Simulation summary

crystal & case & method & remark & electron spin dipole-dipole part of the fine-structure parameter D [MHz] & absolute value of the rhombic ZFS parameter E (spin-spin part) [MHz] \\
\hline
4H-silicon carbide & defect pair of magnesium substituting for silicon and a fluorine interstitial, polytype 4H, defect charge +1, total spin 1, occupying the quasicubic silicon lattice site, point group close to Cs & PBEsol on HSE06 geometries & such values missed their lab check; not corrected for spin contamination & 1212 & 247 \\